DFT results

MoCoNiCu [I-4m2], +0.75% shear strain between [110] and [001] by EAM (force field) → strain energy E$_{s}$ 0.158 meV atom⁻¹, stress in shear 0.547 GPa
Ta$_{3}$VO$_{10}$ [Pm], biaxial ε$_{∥}$ = -1.6%, (001) plane by DFT-PBEsol → average in-plane stress (tensile positive) -6.318 GPa
Bi$_{2}$Ni$_{2}$Al$_{2}$O$_{9}$ [Pbam] by PBE+U → mean atomic volume 12.7 Å³/atom
GaSBr, sheet, +1% in-plane biaxial strain by vdW-DF-cx → electron affinity χ 4.83 eV